Simulation summary

## Ca2MgSnCl8 [P2/m]
r2SCAN+rVV10 results
heat of formation: -2.23 eV per atom

## IrLaMg4 [No. 51]
r²SCAN results
CIELAB lightness L*: 80
redness (a*): 5
CIE 1976 b* coordinate: 5
CIELAB chroma C*: 7